According to HSE06, a neutral hafnium vacancy defect (3-fold site) in Hf3N2Sn (P63/mmc) (36-atom host supercell, chemical potentials taken from the elemental phases) (remark: doubtful: it includes the strain energy of another functional's geometry) has an E_form of 2.16 eV.
At the r²SCAN level, a neutral Ag vacancy in RuAg2Zn5 (Fmmm) (32-atom cell, from the pure elements) shows an E_form of 0.45 eV.
At the SevenNet-0 (machine-learned potential) level, a neutral oxygen vacancy defect in Cl5Cs2OTa (I4mm) (36-atom host supercell, chemical potentials taken from the elemental phases) shows an E_form of 3.80 eV.
At the r2SCAN+rVV10 level, a neutral ruthenium vacancy defect (site 3 of 4) in Co2NbRu4Ta (Pmm2) (32-atom host supercell, chemical potentials taken from the elemental phases) shows an E_form of 2.56 eV.
At the PBEsol level, a neutral copper vacancy defect in Au2Cu3 (R-3m) (35-atom supercell, Cu-rich conditions) shows an E_form of 0.54 eV.
At the PBEsol level, a neutral hafnium vacancy defect (13-fold site) in Hf6MnSn2 (P-62m) (27-atom host supercell, chemical potentials taken from the elemental phases) shows an E_form of 2.35 eV.
At the mBEEF level, a neutral nitrogen vacancy defect in GaN2SnZr4 (P-6m2) (32-atom host supercell, chemical potentials taken from the elemental phases) (remark: doubtful: it includes the strain energy of another functional's geometry) shows an E_form of 4.22 eV.
At the SevenNet-l3i5 (machine-learned potential) level, neutral molybdenum on the aluminum site in AlMo2W (Fm-3m) (32-atom host supercell, chemical potentials taken from the elemental phases) shows an E_form of 0.11 eV.
At the PBEsol level, a neutral Rh-on-Zr antisite in ZrIrRhIn (I-4m2) (32-atom cell, from the pure elements) shows an E_form of 2.58 eV.
According to SCAN+rVV10, a neutral tantalum vacancy defect (6-fold site) in Si2Ta3 (P4/mbm) (30-atom supercell, Si-rich conditions) (remark: doubtful: it includes the strain energy of another functional's geometry) has an E_form of 1.12 eV.
At the r2SCAN+D3(BJ) level, a neutral copper vacancy defect in CuMgPtSc (F-43m) (32-atom host supercell, chemical potentials taken from the elemental phases) shows an E_form of 0.34 eV.
According to MACE-MPA-0 (machine-learned potential), a neutral W-on-Y antisite in YWN3 (R3c) (40-atom cell, from the pure elements) has an E_form of 3.55 eV.
At the HSE06 level, a neutral nitrogen vacancy defect (site 3 of 3) in C2Hf2N3Zr3 (Cm) (30-atom host supercell, chemical potentials taken from the elemental phases) (remark: doubtful: it includes the strain energy of another functional's geometry) shows an E_form of 2.94 eV.
At the HSE06 level, a neutral aluminum vacancy defect in AlCaMgZn2 (I-4m2) (25-atom host supercell, chemical potentials taken from the elemental phases) (remark: doubtful: it includes the strain energy of another functional's geometry) shows an E_form of 1.40 eV.
According to PET-MAD-S 1.6 (machine-learned potential), a neutral gold vacancy defect (next to 6 Sb) in Au4GeSb3 (Pm-3m) (32-atom host supercell, chemical potentials taken from the elemental phases) has an E_form of 0.29 eV.
At the r²SCAN level, a neutral Zn-on-Cd antisite (site 1 of 2) in MgCd2Zn4O7 (Cm) (42-atom cell, from the pure elements) shows an E_form of -0.71 eV.